DFT results

Within LAK on r²SCAN geometries, an O atom (bonded to 3 In; 2.15 Å from the defect) at interstitial H (charge +1; as a hydroxyl; nearest metals Zn at 2.5 Å, Zn at 2.6 Å, Zn at 2.6 Å, In at 2.7 Å and In at 3.2 Å) in low-density a-InGaZnO4 model with ρ = 5.24 g·cm⁻³ (remark: such values missed their lab check; a learned potential made the glass; includes a lasting rearrangement of the glass) is found to have a ¹⁷O QCC (C_Q) of 3.37 MHz.